Calculated properties

We ran r²SCAN+SOC on the (0001) Mo2 Ta3 W4 surface (space group P-3m1, No. 164) (thickness t = 16.5 Å) and found that its surface formation energy is 3.54 J/m².